Simulation summary

PBE0-D3(BJ) gives gaseous MoCl5(py) (py: pyridine) a shortest centre–ligand Mo–Cl bond length of 2.251 Å, a longest Mo-Cl bond length, centre to ligand of 2.319 Å, a Mo-L bond length (L bound through N) of 2.295 Å, an intrinsic atomic orbital (IAO) charge of the central Mo atom of 1.25 e and a Q_Bader of the central Mo of 2.18 e.
ωB97X-D3(BJ) predicts that gaseous MoCl2(CO)3⁻ (doublet, anion of: tricarbonyldichloromolybdenum) has a minimum Mo–Cl distance between central atom and ligand of 2.411 Å, a longest Mo–Cl distance from the central atom to a ligand of 2.424 Å, a minimum Mo–C distance between central atom and ligand of 1.911 Å, a longest Mo–C distance from the central atom to a ligand of 1.983 Å, a smallest angle subtended at molybdenum by two bonded carbon atoms of 80 degrees and a largest carbon–molybdenum–carbon bond angle of 91 degrees.
ωB97X-D3(BJ) gives gaseous MoCl4(NMe2)⁻ (triplet, anion of: tetrachloro(dimethylamido)molybdenum) a minimum Mo–Cl distance between central atom and ligand of 2.346 Å, a longest Mo–Cl distance from the central atom to a ligand of 2.400 Å, a Mo–N interatomic distance of 1.867 Å, a smallest angle subtended at molybdenum by two bonded chlorine atoms of 88 degrees, a largest chlorine–molybdenum–chlorine bond angle of 168 degrees and a Cl-Mo-N bond angle (min.) of 96 degrees.
PBE0-D3(BJ) gives gaseous MoCl5(OSiMe3) a shortest centre–ligand Mo–Cl bond length of 2.285 Å, a longest Mo-Cl bond length, centre to ligand of 2.328 Å, a Mo-L bond length (L bound through O) of 1.787 Å, an intrinsic atomic orbital (IAO) charge of the central Mo atom of 1.43 e and a Q_Bader of the central Mo of 2.48 e.